According to DFT (LDA), MgZnSe₂ (P3m1, No. 156) has a ΔE_f of -0.90 eV/atom. According to SevenNet-l3i5 (machine-learned potential), HfZr₃Se₈ (P-43m, No. 215) has a ΔE_f of -1.09 eV/atom. According to rev-vdW-DF2, Mo₃ZrS₈ (P-6m2, No. 187) has a ΔE_f of -1.09 eV/atom. According to DFT-PBE, Sb₂CoFeO₆ (R3, No. 146) (remark: doubtful: it includes the strain energy of another functional's geometry) has a ΔE_f of -1.17 eV/atom.